First-principles data

In₅Ag₄Au₃ (No. 8)
functional: optB88-vdW
density of states within about 0.4 eV of the Fermi level: 0.310 states/eV per atom

moly disulfide, isolated sheet
functional: PBE0@PBE
ionization potential: 6.44 eV

Bi₂SnPb (No. 160), external pressure of 2 GPa
functional: revPBE+D3(BJ)
remark: doubtful: it relaxed to a cell whose proportions differ from the given one's by over 8%
volume: 30.2 Å³ per atom

Ga4AlP5 (Cm), +1% biaxial strain in the (001) plane
functional: DFT-PBE
longest distance from Ga to its first shell of neighbours: 2.402 Å
strain normal to the (001) plane: -0.686 %

NbTa₃O₁₀ (No. 25), +4.5% strain applied along the [001] axis
functional: SCAN
mean electron effective mass: 0.62 electron masses

K2CuAsCl6 (Fm-3m)
functional: rev-vdW-DF2
lowest optical phonon at the zone centre (negative if imaginary): -48.98 cm⁻¹

RuCo2Cu (Imm2), -3% uniaxial strain along [010]
functional: DFT-PBEsol
volume: 11.3 Å³ per atom

TcW₃ (No. 223)
functional: DFT-PBEsol
density of states within about 0.2 eV of the Fermi level: 0.858 states/eV per atom

Hf5Nb3 (Pm)
functional: DFT (LDA)
formation energy: 0.15 eV per atom

B₄N₃As (No. 156)
functional: DFT-PBEsol
volume: 7.5 Å³ per atom

In2Sb4Te9, sheet
functional: HSEsol
electron affinity: 4.77 eV

Ga₃InTeSe₃ (No. 156)
functional: PET-OMAD-S+D3(BJ) (machine-learned potential)
remark: without LO-TO splitting
highest zone-center phonon frequency: 295 cm⁻¹

Zr₂VCN₂ (No. 156)
functional: DFT-PBEsol
density of states within about 0.2 eV of the Fermi level: 0.416 states/eV per atom

La2FeAlO6 (P4/mmm)
functional: DFT-PBE
formation energy: -2.82 eV per atom

FeK₂C₂O₆ (No. 43)
functional: PBE+U
volume: 16.0 Å³ per atom

Ga7AlP2As6 (R3), +2.4% biaxial strain in the (0001) plane
functional: DFT-HSE06
calculated band gap: 0.32 eV

Ti3ReS5Se3 (P3m1)
functional: PBE+D3(BJ)
calculated band gap: 0.00 eV

L12 GaFe₃
functional: revPBE
net magnetic moment: 1.76 μB per atom

C15 Ir₂Sr
functional: DFT-PBE
density of states within about 0.2 eV of the Fermi level: 1.012 states/eV per atom

B2 PdMn (No. 221)
functional: revPBE
remark: not the ground state
net magnetic moment: 2.26 μB per atom

alpha-BiLi
functional: DFT-PBE
volume: 24.2 Å³ per atom

ZnMgO₂ (No. 156), -1% biaxial strain parallel to (10-10)
functional: DFT-r2SCAN
lattice constant c: 14.50 Å
density: 5.384 g/cm³
mean distance to the nearest neighbour: 2.094 Å
shortest distance from Zn to its first shell of neighbours: 2.112 Å
longest distance from Zn to its first shell of neighbours: 2.150 Å
strain normal to the (10-10) plane: 0.688 %

GeBi₃SbTe₇ (No. 156), +2.4% strain applied along the [11-20] axis
functional: rev-vdW-DF2
remark: doubtful: the gap is so narrow that the bands may be inverted
mean electron effective mass: 0.10 electron masses

MoW₃S₈ (No. 187), -4.5% biaxial strain parallel to (0001)
functional: PBE+D3(BJ)
volume: 16.1 Å³ per atom